Heusler Fe2TiAl, (2 1 0) facet by DFT-r2SCAN => surface energy 2.25 J/m2
TbCuW2O8 (space group P-1), (1 0 -1) facet by DFT-r2SCAN => surface energy 0.59 J/m2
niobium gallium carbide MAX phase (space group P63/mmc), (0001) facet by DFT-r2SCAN => surface energy 2.40 J/m2
Hg2Cd2ZnTe5 (space group I-4m2), (001) surface by r2SCAN+rVV10 (remark: may be polar) => surface energy 1.06 J/m2
Zr5Si3N (space group P63/mcm), (10-11) facet by DFT-r2SCAN => surface energy 2.02 J/m2
V8N (space group C2/m), (0 2 1) facet by DFT-r2SCAN => surface energy 2.93 J/m2
Ce5Zr3O16 (space group C222), (2 2 1) facet by r2SCAN+rVV10 => surface energy 1.18 J/m2
CuBe2GaTe4 (space group I-4), (1 0 2) facet by DFT-r2SCAN => surface energy 0.41 J/m2
gamma-Nb4N3 (space group I4/mmm), (1 0 0) facet by DFT-PBEsol => surface energy 1.86 J/m2
Pt6Si5 (space group P21/m), (1 0 -1) facet by DFT-r2SCAN => surface energy 1.67 J/m2
ThOs2SiC (space group Cmcm), (110) surface by DFT-r2SCAN => surface energy 2.14 J/m2
MnTaNbO6 (space group P21212), (1 1 1) facet by DFT-r2SCAN => surface energy 1.14 J/m2